r2SCAN run on NbWS4 in No. 8, vanadium substitutional on Nb (site 1 of 2), 1 in 6 finished: DOS near E_F (about ±0.4 eV) = 0.195 states/eV per atom, spin polarization near E_F = -43.51 %, total spin magnetic moment of the cell = 5.168 μB, largest local spin magnetic moment μ_spin = 1.316 μB
r2SCAN+rVV10 run on (110)-oriented Sc3ZnAl2 surface in No. 123, 9.3 Å film finished: DOS near E_F (about ±0.2 eV) = 0.613 states/eV per atom
r2SCAN run on Mg3Ag3Zn2 in No. 2 finished: DOS near E_F (about ±0.4 eV) = 0.248 states/eV per atom
HSE06 run on Fr2Te3 in No. 36 finished: a = 8.814 Å, unit cell dimension b = 12.61 Å, c lattice constant = 8.933 Å, density = 5.547 g/cm3, mean NN distance = 3.232 Å, minimum atomic pair distance r_min = 2.764 Å